Calculated properties

1. BaAu2GeTe4 (I222), electrons: r2SCAN + spin-orbit coupling (remark: The undoped crystal's own electrons and holes change the coefficient by 10 μV/K or more up to 10¹⁹ per cm³ at 300 K, up to 10²⁰ at 600 K and up to 10²⁰ at 900 K, and the second set's often at heavier doping and lower temperature too. Those values, of which some even have their sign reversed, hang on the overlap, and on giving electrons and holes the same relaxation time. r2SCAN can close a real gap. HSE06 gives these bands a gap of 0.11 eV) thermopower S with 1e+18 carriers/cm³ at 300 K 3 μV/K, thermopower S with 1e+19 carriers/cm³ at 300 K -16 μV/K, thermopower S with 1e+20 carriers/cm³ at 300 K -58 μV/K, thermopower S with 1e+21 carriers/cm³ at 300 K -35 μV/K
2. MgCdSi2P4 (I-4), electrons: HSE06 + spin-orbit coupling thermopower S with 1e+18 carriers/cm³ at 300 K -371 μV/K, thermopower S with 1e+19 carriers/cm³ at 300 K -183 μV/K, thermopower S with 1e+20 carriers/cm³ at 300 K -57 μV/K
3. Ba3Sr2CaTe6 (C2/m), holes: HSE06 + spin-orbit coupling thermopower S with 1e+18 carriers/cm³ at 300 K 455 μV/K, thermopower S with 1e+19 carriers/cm³ at 300 K 264 μV/K, thermopower S with 1e+20 carriers/cm³ at 300 K 105 μV/K, thermopower S with 1e+21 carriers/cm³ at 300 K 25 μV/K
4. SrNiF6 (R-3m), holes: r2SCAN+U + spin-orbit coupling thermopower S with 1e+18 carriers/cm³ at 300 K 667 μV/K, thermopower S with 1e+19 carriers/cm³ at 300 K 469 μV/K, thermopower S with 1e+20 carriers/cm³ at 300 K 276 μV/K, thermopower S with 1e+21 carriers/cm³ at 300 K 116 μV/K
5. RbK2PdF5 (P4/mbm), holes: HSE06 + spin-orbit coupling (remark: The holes are so heavy that they may hop rather than move in bands, which the calculation assumes) thermopower S with 1e+18 carriers/cm³ at 300 K 819 μV/K, thermopower S with 1e+19 carriers/cm³ at 300 K 620 μV/K, thermopower S with 1e+20 carriers/cm³ at 300 K 422 μV/K, thermopower S with 1e+21 carriers/cm³ at 300 K 221 μV/K
6. CdZn4Se4S (Imm2), holes: r2SCAN + spin-orbit coupling thermopower S with 1e+18 carriers/cm³ at 300 K 500 μV/K, thermopower S with 1e+19 carriers/cm³ at 300 K 308 μV/K, thermopower S with 1e+20 carriers/cm³ at 300 K 141 μV/K, thermopower S with 1e+21 carriers/cm³ at 300 K 48 μV/K
7. SrCu2GeSe4 (Ama2), electrons: HSE06 + spin-orbit coupling thermopower S with 1e+18 carriers/cm³ at 300 K -483 μV/K, thermopower S with 1e+19 carriers/cm³ at 300 K -288 μV/K, thermopower S with 1e+20 carriers/cm³ at 300 K -121 μV/K, thermopower S with 1e+21 carriers/cm³ at 300 K -32 μV/K
8. K4P3 (Cmcm), electrons: HSE06 + spin-orbit coupling thermopower S with 1e+18 carriers/cm³ at 300 K 0 μV/K, thermopower S with 1e+19 carriers/cm³ at 300 K 0 μV/K, thermopower S with 1e+20 carriers/cm³ at 300 K 0 μV/K, thermopower S with 1e+21 carriers/cm³ at 300 K 2 μV/K